Relaxed structures from a DFT study of the reaction WF6 → WF5* + F* (dissociative adsorption) on bare Ge(100), with buckled dimers (p(2×2))

They can include metastable forms and reference structures, such as a clean host or a free molecule. Learned potentials proposed many of the starting structures, and made any amorphous part.

A slab (F6Ge56H16W), relaxed in r2SCAN+rVV10 with the first 32 atoms held:
79
Lattice="11.3135 0 0 0 11.3135 0 0 0 27.5" pbc="T T F"
H 3.683 0.842 6.007
H 9.322 0.855 6
H 4.815 1.974 6.007
H 10.459 1.992 6
H 0.855 3.665 6
H 6.498 3.683 6.007
H 1.992 4.802 6
H 7.63 4.815 6.007
H 3.665 6.511 6
H 9.34 6.498 6.007
H 4.802 7.649 6
H 10.472 7.63 6.007
H 0.842 9.34 6.007
H 6.511 9.322 6
H 1.974 10.472 6.007
H 7.649 10.459 6
Ge 2.828 0 6.938
Ge 8.485 0 6.938
Ge 0 2.828 6.938
Ge 5.657 2.828 6.938
Ge 2.828 5.657 6.938
Ge 8.485 5.657 6.938
Ge 0 8.485 6.938
Ge 5.657 8.485 6.938
Ge 1.414 1.414 8.352
Ge 7.071 1.414 8.352
Ge 4.243 4.243 8.352
Ge 9.899 4.243 8.352
Ge 1.414 7.071 8.352
Ge 7.071 7.071 8.352
Ge 4.243 9.899 8.352
Ge 9.899 9.899 8.352
Ge 11.306 0.01 9.759
Ge 8.532 2.783 9.759
Ge 2.783 2.874 9.762
Ge 0.007 5.65 9.763
Ge 5.648 5.662 9.76
Ge 2.873 8.437 9.759
Ge 8.439 8.532 9.76
Ge 5.663 11.307 9.762
Ge 4.22 1.44 11.085
Ge 7.095 4.218 11.077
Ge 9.875 7.095 11.083
Ge 1.44 9.878 11.076
Ge 9.928 1.399 11.262
Ge 1.393 4.266 11.266
Ge 4.26 7.042 11.26
Ge 7.048 9.923 11.261
Ge 5.659 2.831 12.472
Ge 8.486 5.648 12.465
Ge 0.004 8.491 12.462
Ge 2.828 11.311 12.469
Ge 8.495 0.003 12.712
Ge 0.004 2.834 12.732
Ge 2.824 5.656 12.734
Ge 5.656 8.474 12.711
Ge 7.22 7.098 14.047
Ge 4.098 9.857 14.048
Ge 1.565 1.436 14.064
Ge 7.131 1.576 14.054
Ge 4.211 4.086 14.069
Ge 9.751 4.23 14.059
Ge 1.443 7.241 14.052
Ge 9.859 9.745 14.051
Ge 4.998 0.676 14.813
Ge 6.353 4.96 14.844
Ge 0.686 10.611 14.841
Ge 10.613 6.374 14.895
Ge 3.308 2.34 15.648
Ge 8.058 3.281 15.679
Ge 8.892 8.069 15.674
Ge 2.388 8.928 15.67
F 2.354 5.396 16.626
F 11.178 5.903 17.136
F 0.732 3.478 17.28
W 1.265 5.048 18.09
F 1.718 6.682 18.8
F 2.639 4.188 18.95
F 0.113 4.735 19.493

A slab (F6Ge56H16W), relaxed in r2SCAN+rVV10 with the first 32 atoms held:
79
Lattice="11.3135 0 0 0 11.3135 0 0 0 27.5" pbc="T T F"
H 3.683 0.842 6.007
H 9.322 0.855 6
H 4.815 1.974 6.007
H 10.459 1.992 6
H 0.855 3.665 6
H 6.498 3.683 6.007
H 1.992 4.802 6
H 7.63 4.815 6.007
H 3.665 6.511 6
H 9.34 6.498 6.007
H 4.802 7.649 6
H 10.472 7.63 6.007
H 0.842 9.34 6.007
H 6.511 9.322 6
H 1.974 10.472 6.007
H 7.649 10.459 6
Ge 2.828 0 6.938
Ge 8.485 0 6.938
Ge 0 2.828 6.938
Ge 5.657 2.828 6.938
Ge 2.828 5.657 6.938
Ge 8.485 5.657 6.938
Ge 0 8.485 6.938
Ge 5.657 8.485 6.938
Ge 1.414 1.414 8.352
Ge 7.071 1.414 8.352
Ge 4.243 4.243 8.352
Ge 9.899 4.243 8.352
Ge 1.414 7.071 8.352
Ge 7.071 7.071 8.352
Ge 4.243 9.899 8.352
Ge 9.899 9.899 8.352
Ge 11.309 0.01 9.762
Ge 8.532 2.785 9.763
Ge 2.782 2.875 9.768
Ge 0.006 5.651 9.768
Ge 5.647 5.661 9.763
Ge 2.871 8.438 9.763
Ge 8.442 8.528 9.765
Ge 5.662 11.308 9.765
Ge 4.219 1.439 11.088
Ge 7.095 4.221 11.08
Ge 9.877 7.094 11.09
Ge 1.436 9.877 11.079
Ge 9.934 1.402 11.261
Ge 1.392 4.267 11.271
Ge 4.254 7.036 11.261
Ge 7.049 9.921 11.259
Ge 5.661 2.831 12.478
Ge 8.492 5.637 12.471
Ge 0.019 8.48 12.471
Ge 2.828 11.309 12.474
Ge 8.503 0 12.717
Ge 5.657 8.466 12.717
Ge 0.003 2.836 12.755
Ge 2.82 5.655 12.757
Ge 7.229 7.097 14.045
Ge 9.867 9.738 14.047
Ge 4.09 9.84 14.048
Ge 1.576 1.439 14.073
Ge 7.135 1.57 14.051
Ge 4.213 4.08 14.078
Ge 9.746 4.237 14.069
Ge 1.425 7.231 14.07
Ge 4.993 0.668 14.806
Ge 0.705 10.599 14.848
Ge 6.367 4.947 14.851
Ge 10.614 6.361 14.999
Ge 3.323 2.33 15.674
Ge 8.062 3.267 15.696
Ge 8.878 8.088 15.695
Ge 2.393 8.913 15.695
F 2.299 5.288 16.635
F 0.48 3.418 16.808
F 11.073 5.896 17.004
W 1.064 4.766 17.946
F 2.295 3.708 18.817
F 1.521 6.27 18.902
F 11.041 4.278 19.13

A slab (F6Ge56H16W), relaxed in r2SCAN+rVV10 with the first 32 atoms held:
79
Lattice="11.3135 0 0 0 11.3135 0 0 0 27.5" pbc="T T F"
H 3.683 0.842 6.007
H 9.322 0.855 6
H 4.815 1.974 6.007
H 10.459 1.992 6
H 0.855 3.665 6
H 6.498 3.683 6.007
H 1.992 4.802 6
H 7.63 4.815 6.007
H 3.665 6.511 6
H 9.34 6.498 6.007
H 4.802 7.649 6
H 10.472 7.63 6.007
H 0.842 9.34 6.007
H 6.511 9.322 6
H 1.974 10.472 6.007
H 7.649 10.459 6
Ge 2.828 0 6.938
Ge 8.485 0 6.938
Ge 0 2.828 6.938
Ge 5.657 2.828 6.938
Ge 2.828 5.657 6.938
Ge 8.485 5.657 6.938
Ge 0 8.485 6.938
Ge 5.657 8.485 6.938
Ge 1.414 1.414 8.352
Ge 7.071 1.414 8.352
Ge 4.243 4.243 8.352
Ge 9.899 4.243 8.352
Ge 1.414 7.071 8.352
Ge 7.071 7.071 8.352
Ge 4.243 9.899 8.352
Ge 9.899 9.899 8.352
Ge 11.311 0.001 9.766
Ge 8.532 2.779 9.757
Ge 2.793 2.871 9.755
Ge 0.01 5.644 9.761
Ge 5.633 5.681 9.753
Ge 2.869 8.444 9.765
Ge 8.443 8.523 9.758
Ge 5.672 11.303 9.763
Ge 7.08 4.232 11.047
Ge 4.212 1.421 11.083
Ge 9.89 7.1 11.084
Ge 1.441 9.871 11.102
Ge 9.92 1.386 11.262
Ge 1.416 4.271 11.253
Ge 4.258 7.058 11.275
Ge 7.042 9.901 11.26
Ge 5.644 2.863 12.434
Ge 8.458 5.66 12.431
Ge 2.823 0.015 12.488
Ge 11.296 8.491 12.49
Ge 0.052 2.805 12.68
Ge 2.816 5.685 12.745
Ge 8.499 11.266 12.702
Ge 5.631 8.497 12.75
Ge 7.011 1.475 13.946
Ge 9.861 4.286 13.929
Ge 1.56 1.408 14.046
Ge 4.183 4.075 14.07
Ge 7.233 7.11 14.065
Ge 1.462 7.276 14.106
Ge 9.897 9.739 14.058
Ge 4.041 9.86 14.109
Ge 10.63 6.408 14.842
Ge 4.886 0.699 14.86
Ge 6.262 5.038 14.922
F 9.835 1.39 15.077
Ge 0.558 10.755 15.133
Ge 8.073 3.282 15.262
Ge 3.211 2.399 15.683
Ge 8.922 8.062 15.679
Ge 2.355 8.962 15.795
F 8.574 11.257 16.653
F 11.116 0.267 16.758
F 10.7 2.923 16.845
W 9.412 1.575 16.941
F 7.853 2.006 17.857
F 10.035 1.453 18.679

A slab (F6Ge56H16W), relaxed in r2SCAN+rVV10 with the first 32 atoms held:
79
Lattice="11.3135 0 0 0 11.3135 0 0 0 27.5" pbc="T T F"
H 3.683 0.842 6.007
H 9.322 0.855 6
H 4.815 1.974 6.007
H 10.459 1.992 6
H 0.855 3.665 6
H 6.498 3.683 6.007
H 1.992 4.802 6
H 7.63 4.815 6.007
H 3.665 6.511 6
H 9.34 6.498 6.007
H 4.802 7.649 6
H 10.472 7.63 6.007
H 0.842 9.34 6.007
H 6.511 9.322 6
H 1.974 10.472 6.007
H 7.649 10.459 6
Ge 2.828 0 6.938
Ge 8.485 0 6.938
Ge 0 2.828 6.938
Ge 5.657 2.828 6.938
Ge 2.828 5.657 6.938
Ge 8.485 5.657 6.938
Ge 0 8.485 6.938
Ge 5.657 8.485 6.938
Ge 1.414 1.414 8.352
Ge 7.071 1.414 8.352
Ge 4.243 4.243 8.352
Ge 9.899 4.243 8.352
Ge 1.414 7.071 8.352
Ge 7.071 7.071 8.352
Ge 4.243 9.899 8.352
Ge 9.899 9.899 8.352
Ge 11.308 0.009 9.761
Ge 8.533 2.784 9.758
Ge 2.782 2.875 9.763
Ge 0.007 5.65 9.763
Ge 5.647 5.664 9.759
Ge 2.874 8.437 9.758
Ge 8.438 8.532 9.76
Ge 5.663 11.308 9.762
Ge 4.219 1.44 11.085
Ge 7.095 4.218 11.075
Ge 9.876 7.097 11.084
Ge 1.442 9.876 11.077
Ge 9.929 1.398 11.261
Ge 1.39 4.264 11.267
Ge 4.257 7.04 11.261
Ge 7.046 9.923 11.261
Ge 2.828 -0.001 12.472
Ge 5.663 2.831 12.469
Ge 8.481 5.653 12.463
Ge 0.01 8.486 12.467
Ge 8.496 0.004 12.709
Ge 0 2.835 12.736
Ge 2.82 5.653 12.734
Ge 5.652 8.475 12.709
Ge 7.117 1.562 14.049
Ge 7.219 7.107 14.048
Ge 9.866 9.751 14.047
Ge 1.568 1.442 14.069
Ge 4.217 4.088 14.064
Ge 9.73 4.216 14.059
Ge 1.426 7.22 14.063
Ge 4.082 9.838 14.053
Ge 4.987 0.656 14.806
Ge 6.352 4.967 14.842
Ge 0.691 10.616 14.844
Ge 10.589 6.364 14.892
Ge 3.324 2.34 15.642
Ge 8.04 3.271 15.674
Ge 8.891 8.08 15.671
Ge 2.376 8.914 15.68
F 0.299 3.34 16.653
F 2.188 5.081 16.999
F 11.035 5.813 17.173
W 0.772 4.49 18.031
F 1.823 3.192 18.792
F 10.595 3.961 18.969
F 1.214 5.701 19.345

A slab (F6Ge56H16W, net moment 1 μB), relaxed in r2SCAN+rVV10 with the first 32 atoms held:
79
Lattice="11.3135 0 0 0 11.3135 0 0 0 27.5" pbc="T T F"
H 3.683 0.842 6.007
H 9.322 0.855 6
H 4.815 1.974 6.007
H 10.459 1.992 6
H 0.855 3.665 6
H 6.498 3.683 6.007
H 1.992 4.802 6
H 7.63 4.815 6.007
H 3.665 6.511 6
H 9.34 6.498 6.007
H 4.802 7.649 6
H 10.472 7.63 6.007
H 0.842 9.34 6.007
H 6.511 9.322 6
H 1.974 10.472 6.007
H 7.649 10.459 6
Ge 2.828 0 6.938
Ge 8.485 0 6.938
Ge 0 2.828 6.938
Ge 5.657 2.828 6.938
Ge 2.828 5.657 6.938
Ge 8.485 5.657 6.938
Ge 0 8.485 6.938
Ge 5.657 8.485 6.938
Ge 1.414 1.414 8.352
Ge 7.071 1.414 8.352
Ge 4.243 4.243 8.352
Ge 9.899 4.243 8.352
Ge 1.414 7.071 8.352
Ge 7.071 7.071 8.352
Ge 4.243 9.899 8.352
Ge 9.899 9.899 8.352
Ge 11.309 0.01 9.763
Ge 8.532 2.785 9.763
Ge 2.782 2.874 9.768
Ge 0.006 5.651 9.767
Ge 5.646 5.662 9.762
Ge 2.872 8.439 9.763
Ge 8.443 8.528 9.765
Ge 5.662 11.308 9.765
Ge 4.218 1.438 11.088
Ge 7.094 4.222 11.079
Ge 9.877 7.094 11.09
Ge 1.435 9.876 11.08
Ge 9.934 1.403 11.261
Ge 1.39 4.265 11.271
Ge 4.254 7.037 11.261
Ge 7.049 9.921 11.259
Ge 5.661 2.83 12.475
Ge 8.491 5.638 12.47
Ge 0.02 8.478 12.472
Ge 2.827 11.31 12.476
Ge 8.504 -0.001 12.716
Ge 5.657 8.467 12.717
Ge 0.003 2.837 12.757
Ge 2.82 5.654 12.755
Ge 7.131 1.567 14.048
Ge 7.232 7.101 14.046
Ge 9.871 9.739 14.046
Ge 4.088 9.837 14.05
Ge 1.576 1.442 14.076
Ge 4.217 4.082 14.074
Ge 9.741 4.234 14.069
Ge 1.421 7.226 14.071
Ge 4.991 0.664 14.806
Ge 6.371 4.951 14.848
Ge 0.708 10.601 14.851
Ge 10.61 6.357 15.001
Ge 3.327 2.332 15.673
Ge 8.058 3.264 15.693
Ge 8.881 8.09 15.696
Ge 2.391 8.91 15.696
F 0.391 3.37 16.642
F 2.254 5.199 16.794
F 11.072 5.892 17.004
W 0.914 4.609 17.945
F 1.991 3.398 18.822
F 10.742 4.122 18.92
F 1.392 5.964 19.108

A slab (F6Ge56H16W), relaxed in r2SCAN+rVV10 with the first 32 atoms held:
79
Lattice="11.3135 0 0 0 11.3135 0 0 0 27.5" pbc="T T F"
H 3.683 0.842 6.007
H 9.322 0.855 6
H 4.815 1.974 6.007
H 10.459 1.992 6
H 0.855 3.665 6
H 6.498 3.683 6.007
H 1.992 4.802 6
H 7.63 4.815 6.007
H 3.665 6.511 6
H 9.34 6.498 6.007
H 4.802 7.648 6
H 10.472 7.63 6.007
H 0.842 9.34 6.007
H 6.511 9.322 6
H 1.974 10.472 6.007
H 7.648 10.459 6
Ge 2.828 0 6.938
Ge 8.485 0 6.938
Ge 0 2.828 6.938
Ge 5.657 2.828 6.938
Ge 2.828 5.657 6.938
Ge 8.485 5.657 6.938
Ge 0 8.485 6.938
Ge 5.657 8.485 6.938
Ge 1.414 1.414 8.352
Ge 7.071 1.414 8.352
Ge 4.243 4.243 8.352
Ge 9.899 4.243 8.352
Ge 1.414 7.071 8.352
Ge 7.071 7.071 8.352
Ge 4.243 9.899 8.352
Ge 9.899 9.899 8.352
Ge 11.306 0.01 9.752
Ge 8.527 2.789 9.751
Ge 2.783 2.874 9.766
Ge 0.012 5.645 9.766
Ge 5.647 5.665 9.753
Ge 2.868 8.444 9.752
Ge 8.453 8.517 9.765
Ge 5.661 11.309 9.766
Ge 4.215 1.441 11.099
Ge 7.088 4.221 11.071
Ge 9.889 7.085 11.102
Ge 1.437 9.885 11.07
Ge 9.926 1.403 11.241
Ge 4.254 7.043 11.242
Ge 1.393 4.261 11.278
Ge 7.056 9.914 11.251
Ge 5.669 2.832 12.479
Ge 8.503 5.611 12.462
Ge 0.045 8.475 12.462
Ge 2.824 11.302 12.479
Ge 8.474 0.029 12.687
Ge 11.306 2.813 12.728
Ge 2.839 5.664 12.727
Ge 5.628 8.497 12.687
Ge 7.107 7.009 13.984
Ge 9.949 9.858 13.988
Ge 1.569 1.443 14.073
Ge 7.109 1.563 14.071
Ge 4.201 4.081 14.072
Ge 9.724 4.171 14.064
Ge 1.48 7.247 14.06
Ge 4.087 9.856 14.071
Ge 4.966 0.685 14.833
Ge 6.345 4.882 14.901
Ge 10.766 6.202 14.95
Ge 0.759 10.615 14.91
Ge 9.04 7.924 15.153
Ge 3.275 2.374 15.678
Ge 8.075 3.22 15.729
Ge 2.431 8.888 15.732
F 10.713 6.307 16.85
F 8.276 6.245 17.422
F 10.845 8.748 17.534
F 8.554 9.43 17.546
W 9.303 7.744 17.845
F 10.342 6.899 19.124
F 8.044 7.87 19.2

A slab (F6Ge56H16W), relaxed in r2SCAN+rVV10 with the first 32 atoms held:
79
Lattice="11.3135 0 0 0 11.3135 0 0 0 27.5" pbc="T T F"
H 3.683 0.842 6.007
H 9.322 0.855 6
H 4.815 1.974 6.007
H 10.459 1.992 6
H 0.855 3.665 6
H 6.498 3.683 6.007
H 1.992 4.802 6
H 7.63 4.815 6.007
H 3.665 6.511 6
H 9.34 6.498 6.007
H 4.802 7.649 6
H 10.472 7.63 6.007
H 0.842 9.34 6.007
H 6.511 9.322 6
H 1.974 10.472 6.007
H 7.649 10.459 6
Ge 2.828 0 6.938
Ge 8.485 0 6.938
Ge 0 2.828 6.938
Ge 5.657 2.828 6.938
Ge 2.828 5.657 6.938
Ge 8.485 5.657 6.938
Ge 0 8.485 6.938
Ge 5.657 8.485 6.938
Ge 1.414 1.414 8.352
Ge 7.071 1.414 8.352
Ge 4.243 4.243 8.352
Ge 9.899 4.243 8.352
Ge 1.414 7.071 8.352
Ge 7.071 7.071 8.352
Ge 4.243 9.899 8.352
Ge 9.899 9.899 8.352
Ge 11.305 0.012 9.758
Ge 8.526 2.789 9.756
Ge 2.784 2.873 9.767
Ge 0.017 5.64 9.759
Ge 5.645 5.667 9.758
Ge 2.87 8.444 9.755
Ge 8.449 8.521 9.761
Ge 5.658 11.312 9.765
Ge 4.217 1.442 11.103
Ge 7.087 4.225 11.076
Ge 9.891 7.084 11.078
Ge 1.438 9.885 11.074
Ge 9.924 1.404 11.254
Ge 1.395 4.259 11.279
Ge 4.252 7.042 11.255
Ge 7.051 9.916 11.251
Ge 8.522 5.617 12.445
Ge 0.049 8.455 12.443
Ge 5.673 2.831 12.485
Ge 2.828 11.3 12.485
Ge 8.468 0.022 12.695
Ge 11.302 2.824 12.74
Ge 2.828 5.664 12.739
Ge 5.632 8.501 12.7
Ge 7.131 7.002 13.961
Ge 9.946 9.818 13.956
Ge 1.563 1.438 14.074
Ge 7.104 1.561 14.079
Ge 4.196 4.076 14.075
Ge 9.733 4.22 14.063
Ge 1.439 7.235 14.063
Ge 4.089 9.86 14.082
Ge 4.968 0.682 14.857
Ge 6.349 4.877 14.886
Ge 0.755 10.595 14.891
Ge 10.836 6.135 15.158
Ge 9.049 7.919 15.212
Ge 3.266 2.372 15.692
Ge 8.086 3.232 15.711
Ge 2.422 8.876 15.716
F 7.178 9.814 16.084
F 11.21 5.763 16.834
W 8.02 8.802 17.45
F 6.432 7.855 17.551
F 9.707 9.535 17.718
F 8.696 7.315 18.29
F 7.467 10.283 18.43

A slab (F6Ge56H16W), relaxed in r2SCAN+rVV10 with the first 32 atoms held:
79
Lattice="11.3135 0 0 0 11.3135 0 0 0 27.5" pbc="T T F"
H 3.683 0.842 6.007
H 9.322 0.855 6
H 4.815 1.974 6.007
H 10.459 1.992 6
H 0.855 3.665 6
H 6.498 3.683 6.007
H 1.992 4.802 6
H 7.63 4.815 6.007
H 3.665 6.511 6
H 9.34 6.498 6.007
H 4.802 7.649 6
H 10.472 7.63 6.007
H 0.842 9.34 6.007
H 6.511 9.322 6
H 1.974 10.472 6.007
H 7.649 10.459 6
Ge 2.828 0 6.938
Ge 8.485 0 6.938
Ge 0 2.828 6.938
Ge 5.657 2.828 6.938
Ge 2.828 5.657 6.938
Ge 8.485 5.657 6.938
Ge 0 8.485 6.938
Ge 5.657 8.485 6.938
Ge 1.414 1.414 8.352
Ge 7.071 1.414 8.352
Ge 4.243 4.243 8.352
Ge 9.899 4.243 8.352
Ge 1.414 7.071 8.352
Ge 7.071 7.071 8.352
Ge 4.243 9.899 8.352
Ge 9.899 9.899 8.352
Ge 11.303 0.013 9.756
Ge 8.526 2.789 9.756
Ge 2.785 2.873 9.767
Ge 0.017 5.638 9.758
Ge 5.647 5.665 9.757
Ge 2.869 8.444 9.755
Ge 8.45 8.521 9.761
Ge 5.658 11.312 9.766
Ge 4.213 1.439 11.104
Ge 7.086 4.22 11.079
Ge 9.884 7.074 11.077
Ge 1.432 9.884 11.072
Ge 9.927 1.407 11.254
Ge 1.396 4.261 11.278
Ge 4.255 7.047 11.251
Ge 7.054 9.918 11.251
Ge 0.046 8.439 12.434
Ge 5.671 2.824 12.488
Ge 8.512 5.615 12.453
Ge 2.82 11.299 12.486
Ge 8.47 0.024 12.697
Ge 11.304 2.83 12.739
Ge 2.836 5.667 12.733
Ge 5.632 8.505 12.696
Ge 9.974 9.833 13.945
Ge 7.128 7.017 13.975
Ge 1.573 1.458 14.08
Ge 7.117 1.567 14.09
Ge 4.209 4.087 14.074
Ge 9.737 4.222 14.066
Ge 1.454 7.244 14.056
Ge 4.094 9.87 14.076
Ge 4.974 0.694 14.85
Ge 6.362 4.889 14.887
Ge 0.778 10.615 14.889
Ge 10.861 6.135 15.147
Ge 9.062 7.893 15.19
Ge 3.279 2.387 15.69
Ge 8.094 3.238 15.722
Ge 2.43 8.886 15.714
F 6.943 9.761 16.304
F 11.206 5.783 16.833
F 8.767 11.118 17.06
F 10.324 9.159 17.346
W 8.456 9.297 17.295
F 7.383 7.845 17.736
F 8.685 9.326 19.131

A slab (F6Ge56H16W), relaxed in r2SCAN+rVV10 with the first 32 atoms held:
79
Lattice="11.3135 0 0 0 11.3135 0 0 0 27.5" pbc="T T F"
H 3.683 0.842 6.007
H 9.322 0.855 6
H 4.815 1.974 6.007
H 10.459 1.992 6
H 0.855 3.665 6
H 6.498 3.683 6.007
H 1.992 4.802 6
H 7.63 4.815 6.007
H 3.665 6.511 6
H 9.34 6.498 6.007
H 4.802 7.649 6
H 10.472 7.63 6.007
H 0.842 9.34 6.007
H 6.511 9.322 6
H 1.974 10.472 6.007
H 7.649 10.459 6
Ge 2.828 0 6.938
Ge 8.485 0 6.938
Ge 0 2.828 6.938
Ge 5.657 2.828 6.938
Ge 2.828 5.657 6.938
Ge 8.485 5.657 6.938
Ge 0 8.485 6.938
Ge 5.657 8.485 6.938
Ge 1.414 1.414 8.352
Ge 7.071 1.414 8.352
Ge 4.243 4.243 8.352
Ge 9.899 4.243 8.352
Ge 1.414 7.071 8.352
Ge 7.071 7.071 8.352
Ge 4.243 9.899 8.352
Ge 9.899 9.899 8.352
Ge 11.309 0.005 9.767
Ge 8.517 2.796 9.757
Ge 2.792 2.867 9.759
Ge 0.014 5.648 9.755
Ge 5.64 5.673 9.763
Ge 2.873 8.44 9.762
Ge 8.446 8.522 9.758
Ge 5.666 11.302 9.755
Ge 4.226 1.427 11.082
Ge 7.084 4.232 11.084
Ge 9.888 7.088 11.078
Ge 1.443 9.872 11.095
Ge 9.908 1.403 11.249
Ge 7.041 9.908 11.25
Ge 1.406 4.27 11.253
Ge 4.258 7.056 11.277
Ge 2.831 0.005 12.485
Ge 5.631 2.848 12.456
Ge 8.462 5.693 12.45
Ge 11.309 8.483 12.482
Ge 0.01 2.825 12.69
Ge 2.827 5.651 12.739
Ge 5.66 8.492 12.736
Ge 8.488 11.296 12.691
Ge 6.996 1.455 14.006
Ge 4.224 4.079 14.048
Ge 9.844 4.314 13.998
Ge 7.226 7.09 14.041
Ge 1.551 1.454 14.057
Ge 1.456 7.232 14.083
Ge 9.856 9.753 14.062
Ge 4.075 9.85 14.09
Ge 0.68 10.628 14.839
Ge 4.854 0.699 14.889
Ge 10.609 6.45 14.882
Ge 7.87 3.433 15.177
Ge 6.123 5.214 15.177
Ge 3.21 2.446 15.692
Ge 8.866 8.09 15.693
Ge 2.366 8.937 15.703
F 8.311 3.035 16.828
F 5.075 7.391 17.05
F 5.336 3.787 17.475
F 3.521 5.585 17.532
W 5.368 5.656 17.646
F 7.097 6.271 17.919
F 5.506 5.186 19.437

A slab (F6Ge56H16W), relaxed in r2SCAN+rVV10 with the first 32 atoms held:
79
Lattice="11.3135 0 0 0 11.3135 0 0 0 27.5" pbc="T T F"
H 3.683 0.842 6.007
H 9.322 0.855 6
H 4.815 1.974 6.007
H 10.459 1.992 6
H 0.855 3.665 6
H 6.498 3.683 6.007
H 1.992 4.802 6
H 7.63 4.815 6.007
H 3.665 6.511 6
H 9.34 6.498 6.007
H 4.802 7.648 6
H 10.472 7.63 6.007
H 0.842 9.34 6.007
H 6.511 9.322 6
H 1.974 10.472 6.007
H 7.648 10.459 6
Ge 2.828 0 6.938
Ge 8.485 0 6.938
Ge 0 2.828 6.938
Ge 5.657 2.828 6.938
Ge 2.828 5.657 6.938
Ge 8.485 5.657 6.938
Ge 0 8.485 6.938
Ge 5.657 8.485 6.938
Ge 1.414 1.414 8.352
Ge 7.071 1.414 8.352
Ge 4.243 4.243 8.352
Ge 9.899 4.243 8.352
Ge 1.414 7.071 8.352
Ge 7.071 7.071 8.352
Ge 4.243 9.899 8.352
Ge 9.899 9.899 8.352
Ge 11.306 0.013 9.764
Ge 8.518 2.796 9.756
Ge 2.788 2.871 9.755
Ge 0.016 5.64 9.764
Ge 5.639 5.677 9.762
Ge 2.861 8.452 9.766
Ge 8.458 8.502 9.751
Ge 5.665 11.305 9.756
Ge 4.224 1.436 11.078
Ge 7.079 4.228 11.082
Ge 9.891 7.086 11.099
Ge 1.421 9.882 11.104
Ge 7.056 9.891 11.224
Ge 9.929 1.424 11.253
Ge 1.415 4.264 11.266
Ge 4.241 7.049 11.267
Ge 2.842 0.002 12.477
Ge 5.624 2.857 12.456
Ge 8.561 5.566 12.456
Ge 0.032 8.453 12.496
Ge 8.478 11.308 12.648
Ge 0.014 2.839 12.732
Ge 5.649 8.5 12.701
Ge 2.792 5.695 12.751
Ge 7.18 6.985 13.93
Ge 7.001 1.45 13.975
Ge 4.189 4.096 14.032
Ge 9.955 9.886 14.033
Ge 1.594 1.468 14.066
Ge 9.98 4.409 14.094
Ge 1.309 7.137 14.116
Ge 4.078 9.843 14.077
Ge 4.882 0.68 14.882
Ge 0.81 10.613 14.862
Ge 8.002 3.361 15.136
Ge 9.264 7.768 15.068
Ge 6.145 5.06 15.15
Ge 2.393 8.842 15.643
Ge 3.255 2.439 15.702
Ge 11.016 6.037 15.723
F 5.813 8.437 16.196
F 8.249 8.214 16.705
F 8.273 2.873 16.799
W 6.616 6.917 16.898
F 8.096 5.782 17.049
F 4.903 6.464 17.445
F 6.896 7.123 18.717
